Calculated properties

PET-OMat-S (machine-learned potential) gives WAl2 (I4/mmm) a volume of 15.4 Å^3/atom. optB88-vdW gives Ge2Sc4Se3Te5 (R3m) a volume of 29.7 Å^3/atom. PBEsol predicts that ordered Hf0.5Ti0.5Se2 (P-4m2) (at 4 GPa) has a volume of 20.9 Å^3/atom. PBEsol predicts that phenacite-type Ge3N4 (+1% biaxial strain in the (0001) plane) has a volume of 12.7 Å^3/atom.